A freestanding sheet of ZrS2 (zirconium disulfide) (under an in-plane biaxial strain of +1%) was studied in SevenNet-0+D3(BJ) (machine-learned potential), where its lowest zone-centre optic mode frequency (negative when imaginary) equals 161.1 cm⁻¹.

Within DFT-PBE, ordered Si0.5Sn0.5 (space group P6_3mc) (-0.5% isotropic strain within the (0001) plane) is found to have a lowest zone-centre optic mode frequency (negative when imaginary) of 47.43 cm⁻¹.

NbSe2Br2 (space group C2/m) (+3.6% isotropic strain within the (001) plane) was studied in PBE+D3(BJ), where its lowest zone-centre optic mode frequency (negative when imaginary) equals 50.56 cm⁻¹.

When HfO2 (phase not stated) at ambient pressure is measured, the electronic permittivity is 4 (from refractive index squared). rutile hafnium oxide (space group P4_2/mnm) (P = 3 GPa) was studied in DFT-PBE, where its lowest zone-centre optic mode frequency (negative when imaginary) equals 95.23 cm⁻¹ and its average ε_∞ equals 4.644.

Pb3ZrSn2O9 (space group Cmmm) was studied in SevenNet-0 (machine-learned potential), where its lowest zone-centre optic mode frequency (negative when imaginary) equals -137.6 cm⁻¹.

As measured, TiO2 (Pbca) has a refractive index of 2.58 (brookite). As measured, TiO2 (rutile, P42/mnm) has an electronic permittivity of 7.3 (square of refractive index). Within DFT-PBEsol, brookite titanium dioxide (space group Pbca) is found to have a lowest zone-centre optic mode frequency (negative when imaginary) of 122.7 cm⁻¹, an average ε_∞ of 7.154 and a n_avg (long-wavelength limit, mean over directions) of 2.675.

Within DFT-r2SCAN, ordered Sn0.25Ge0.75 (space group P6_3mc) (+0.5% isotropic strain within the (0001) plane) is found to have a lowest zone-centre optic mode frequency (negative when imaginary) of 41.73 cm⁻¹.

Within PET-MAD-S 1.6 (machine-learned potential), BaPtSi3 (space group I4mm) is found to have a lowest zone-centre optic mode frequency (negative when imaginary) of 114.8 cm⁻¹.

BiTe (bismuth monotelluride) (space group Fm-3m) ((110)-plane biaxial strain: +1.5%, cell clamped out of plane) was studied in DFT-PBE, where its lowest zone-centre optic mode frequency (negative when imaginary) equals 78.59 cm⁻¹.

Within SevenNet-0 (machine-learned potential), PbSi4Ge5 (space group I-4m2) is found to have a lowest zone-centre optic mode frequency (negative when imaginary) of 27.10 cm⁻¹.

Within PBE+D3, AgLiCl2 (space group R-3m) (uniaxial [0001] strain of -0.5%) is found to have a lowest zone-centre optic mode frequency (negative when imaginary) of 74.83 cm⁻¹.

SrCd2Sb2 (space group P-3m1) was studied in DFT-PBE, where its lowest zone-centre optic mode frequency (negative when imaginary) equals 42.47 cm⁻¹.

PbSi5N8 (space group I-4) was studied in GFN1-xTB (tight binding), where its lowest zone-centre optic mode frequency (negative when imaginary) equals 122.4 cm⁻¹.

CdCl2-type NiI2 (space group R-3m) was studied in rev-vdW-DF2 (remark: not the ground state), where its lowest zone-centre optic mode frequency (negative when imaginary) equals 72.32 cm⁻¹.

Cd3SiTe (space group Pmmm) was studied in DFT (LDA), where its lowest zone-centre optic mode frequency (negative when imaginary) equals 22.72 cm⁻¹.

TaNbC2 (space group P4/mmm) (-0.75% uniaxial strain along [110]) was studied in WC, where its lowest zone-centre optic mode frequency (negative when imaginary) equals 179.2 cm⁻¹.

Within GFN1-xTB (tight binding), zinc-blende InAs (space group F-43m) (+2% biaxial strain in the (110) plane) is found to have a lowest zone-centre optic mode frequency (negative when imaginary) of 217.4 cm⁻¹.

Within CHGNet 0.3.0 (machine-learned potential), ScInO3 (space group R3c) is found to have a lowest zone-centre optic mode frequency (negative when imaginary) of 113.5 cm⁻¹.

InGaSb2 (space group R-3m) was studied in PET-MAD-S 1.6 (machine-learned potential), where its lowest zone-centre optic mode frequency (negative when imaginary) equals 60.46 cm⁻¹.

Tl3BiF6 (space group Fm-3m) was studied in SevenNet-l3i5 (machine-learned potential), where its lowest zone-centre optic mode frequency (negative when imaginary) equals -96.40 cm⁻¹.

InBPAs (space group Pmm2) was studied in DFT-PBEsol, where its lowest zone-centre optic mode frequency (negative when imaginary) equals 77.59 cm⁻¹.

LaScO3 (space group P3m1) was studied in MACE-MPA-0 (machine-learned potential), where its lowest zone-centre optic mode frequency (negative when imaginary) equals 116.4 cm⁻¹.

Within PET-MAD-S 1.6+D3(BJ) (machine-learned potential), Bi3SbSe3Te3 (space group R3m) is found to have a lowest zone-centre optic mode frequency (negative when imaginary) of 17.10 cm⁻¹.

Ge2Si (space group C2/m) was studied in DFT (LDA), where its lowest zone-centre optic mode frequency (negative when imaginary) equals 89.95 cm⁻¹.